Computed values

Crystal; Symmetry; observed; Theory; Result
nickel monoboride (NiB); Cmcm, #63; formation enthalpy = -46.4 kJ/mol (orthorhombic, 298 K); r²SCAN; E_f -0.24 eV/atom
olivine-type NaYGeO4; -; -; r²SCAN; "shear modulus 49 GPa; Young's modulus of elasticity 125 GPa"